Computed values

| Crystal | Symmetry | Method | Remark | Mixing energy relative to HgHBr and CdHBr in the P1 structure [meV per atom] |
|---|---|---|---|---|
| Br4CdH4Hg3 | P1 | LDA | doubtful: it includes the strain energy of another functional's geometry | -16.35 |